Simulation summary

Q: What does RPBE on rescaled rev-vdW-DF2 geometries give for a single Pd_Si defect 5.1 Å beneath the Si-terminated PtSi(011) surface (axes b < a < c) (remark: the same calculation in rev-vdW-DF2 missed its lab check on pure metals)?
A: The substitution energy (Pd taken from solid Pd, Si returned to solid Si) is 0.90 eV.

Task: estimate the rev-vdW-DF2 result for Pd_Ir in IrAl(110) (Al/Ir-terminated, site depth 4.4 Å) (remark: this method missed its lab check on pure metals).
Answer: substitution energy (Pd taken from solid Pd, Ir returned to solid Ir) 0.37 eV

Q: What does r2SCAN+rVV10 on rescaled rev-vdW-DF2 geometries give for Pd in place of one Sc atom 4.8 Å below the Sc-terminated ScSi(010) surface (axes c < a < b) (remark: the same calculation in rev-vdW-DF2 missed its lab check on pure metals)?
A: The substitution energy (Pd taken from solid Pd, Sc returned to solid Sc) is 1.71 eV.

Q: What does RPBE on r2SCAN geometries give for Hf on W's site in amorphous W36Si14N50 (mean over sites) (remark: not checked against measurements; a learned potential made the glass)?
A: The substitution energy (against bulk Hf and bulk W) is -2.07 eV.